Simulation summary

RuIr3O8 [Cmmm], (010)-oriented surface, 9.5 Å thick layer | PBEsol | γ_surf 1.70 J/m2
TiNbGe2Si2 [C2], (100)-oriented surface, 8.5 Å thick layer | revPBE (remark: doubtful: it includes the strain energy of another functional's geometry) | γ_surf 1.54 J/m2
Ti2CO2 [I-4m2], (100)-oriented surface, 6.5 Å thick layer | PBEsol | γ_surf 0.02 J/m2
HfZrCN [P3m1], (11-20) surface, 6.4 Å film | PBE (remark: doubtful: it includes the strain energy of another functional's geometry) | γ_surf 2.84 J/m2